a Pt adatom on Mo(100) was studied in RPBE (remark: the same calculation in r2SCAN+rVV10 missed its lab check on barriers; probably depends on the cell's size), where its surface exchange barrier equals 0.955 eV. a single W adatom on Ta(110) with Ge in a quarter of its top layer was studied in RPBE (remark: not checked against measurements; a lower route may have been missed; a lower site may have been missed; the adatom is metastable, as it's lower once it enters or rearranges the surface; it may sink or react before it hops; the clean slab's structure differs between functionals; the added element's arrangement is assumed), where its surface exchange barrier equals 0.409 eV. an individual ruthenium adatom on a two-monolayer pseudomorphic copper film on W(110) was studied in r2SCAN+rVV10 (remark: not checked against measurements; the search for paths was incomplete; a lower route may have been missed; a lower site may have been missed; the adatom is metastable, as it's lower once it enters or rearranges the surface; it may sink or react before it hops; a saddle lies slightly off the traced path; the adatom is partly embedded, or the surface buckles under it; functionals disagree on its spin; the added element's arrangement is assumed), where its surface exchange barrier equals 0.324 eV.